Calculated properties

At the PW6B95-D3(BJ)//ωB97X-D3(BJ) level, the vapor-phase conversion of AlH2Cl and BH3 into AlH3 and BH2Cl by exchange of ligands (remark: not checked against measurements) shows a reaction enthalpy at 298 K of 61.7 kJ/mol.
At the PBEsol on HSE06 geometries level, the calcium-vacancy pair (Ca_Ga–v_Ga) in beta-Ga2O3 (charge -1, spin 1/2, on the Ga site with 4 O at a mean 1.84 Å and the Ga site with 6 O at a mean 2.00 Å, about C1 symmetry, nucleus: Ga with 4 O at 1.83 to 1.85 Å, 3.96 Å from the atom with the most spin) (remark: the isotropic part lacks core polarization) shows an isotropic ⁶⁹Ga hyperfine coupling a of 8.17 MHz and an axial ⁶⁹Ga hyperfine coupling b (A∥ = a + 2b) of 1.32 MHz.
At the PBEsol on HSE06 geometries level, the nitrogen-vacancy pair (N_O–v_Y) in C-type Y2O3 (charge 0, spin 1, on the Y site with 6 O at a mean 2.28 Å, about C1 symmetry, nucleus: Y with 5 O at 2.18 to 2.31 Å and 1 N at 2.75 Å, 2.75 Å from the atom with the most spin) (remark: the isotropic part lacks core polarization) shows an isotropic ⁸⁹Y hyperfine coupling a of -5.90 MHz and an axial ⁸⁹Y hyperfine coupling b (A∥ = a + 2b) of -1.13 MHz.
At the r2SCAN+rVV10 level, lithium-doped tetragonal Hf0.5Zr0.5O2 (space group P42/nmc) with Li on 6.25% of its cation sites and compensating vacancies on 4.69% of its O sites (unstressed, disorder represented by a single Hf15Zr15Li2O61 quasirandom cell) (remark: the tetragonal cell is distorted, and is tetragonal only on average; the cell is held, and may deform if free; nearer to cubic than to tetragonal) shows an effective polar phonon frequency of 229 cm-1.
At the hybrid DFT (HSE06) level, a zinc atom occupying a boron lattice site in cubic BN (N↑ − N↓ equivalent to 1 μB at q = 0 and 0 μB at q = -1) (remark: such barriers missed their lab check, and real ones can be far lower) shows a Marcus capture barrier (hole capture at charge -1) of 0.16 eV.
At the RPBE ΔSCF on r2SCAN+rVV10 geometries level, a surface Ti atom (bonded to 5 N, and to Cl of the adsorbate; 0.1 Å below the adsorbate-free surface's top heavy atom; one of 3 alike) beside intact adsorbed SiMeCl3 on clean TiN(100) surface (adsorbed at an areal density of 0.86/nm²) (remark: its lab check passed, but had no case like this; at best metastable, as a reacted form is lower) shows a core-level Ti 2p3/2 binding-energy shift (relative to the substrate's own line) of 0.03 eV.
According to r2SCAN+rVV10, the etch step (*Ge)2(*SiCl)GeCl → (*Ge)2GeCl2 + *Si (Cl moving from its neighbour; once the site has reacted with 1 Cl2) on bare Si0.5Ge0.5(100) with buckled dimers (p(2×2)) (cell area 1.22 nm²) (remark: one random arrangement of the alloy; so low a frequency is only rough) has a lower bound on the transition state's imaginary frequency of 82 cm-1.
According to transition-state theory on r2SCAN+rVV10, the etch step Cl2(g) → Cl (on 1 Ge) + Cl (on 1 O) (Cl2 breaking its Cl-Cl bond) on rutile-structured GeO2 (110) surface without adsorbates (cell area 1.07 nm²) (remark: not checked against measurements; sensitive to the slab's thickness) has a log10 of the rate of crossing the barrier in s⁻¹ (from the gas at 1 Torr, per free site, 25 °C) of -1.8, a log10 of the rate of crossing the barrier in s⁻¹ (from the gas at 1 Torr, per free site, 250 °C) of -0.4, a log10 of the rate of crossing the barrier in s⁻¹ (from the gas at 1 Torr, per free site, 600 °C) of 0.5, a log10 of the rate constant of crossing the barrier in s⁻¹ (from the adsorbed state, 25 °C) of -1.2, a log10 of the rate constant of crossing the barrier in s⁻¹ (from the adsorbed state, 250 °C) of 4.2 and a log10 of the rate constant of crossing the barrier in s⁻¹ (from the adsorbed state, 600 °C) of 7.1.